First-principles data

Task: estimate the r2SCAN result for YBS3 in No. 33.
Answer: crystal density 3.38 g/cm^3, formation energy with respect to competing phases 24 meV/atom and atomization energy per atom 5.26 eV atom⁻¹

Task: estimate the PBE result for Zr4Zn3Ga11 in Pmmm.
Answer: crystal density 7.00 g/cm^3, formation energy with respect to competing phases 21 meV/atom, atomization energy per atom 3.58 eV atom⁻¹ and DOS at the Fermi level 0.31 per eV per atom

Task: estimate the r2SCAN result for Rb2SF6 in No. 12.
Answer: crystal density 3.08 g/cm^3 and atomization energy per atom 3.36 eV atom⁻¹

Task: estimate the r2SCAN+U result for LiMnGe2O6 in No. 15.
Answer: crystal density 4.69 g/cm^3 and formation energy with respect to competing phases 22 meV/atom

Q: What does r2SCAN+rVV10 give for RhSbO4 in No. 109?
A: The crystal density is 7.20 g/cm^3, the formation energy with respect to competing phases is -43 meV/atom and the atomization energy per atom is 4.70 eV atom⁻¹.

Q: What does r2SCAN give for BaRuSbF in P4/nmm?
A: The crystal density is 6.88 g/cm^3, the formation energy with respect to competing phases is 9 meV/atom, the atomization energy per atom is 4.86 eV atom⁻¹ and the DOS at the Fermi level is 0.20 per eV per atom.

Task: estimate the HSE06 result for CsPdBr3 in Pm-3m.
Answer: crystal density 5.42 g/cm^3

Q: What does r2SCAN+rVV10 give for CaIn2S4 in No. 164?
A: The crystal density is 3.70 g/cm^3, the formation energy with respect to competing phases is 50 meV/atom and the atomization energy per atom is 4.04 eV atom⁻¹.
When CaIn2S4 (spinel, Fd-3m) is measured, the density is 4.1 g/cm³.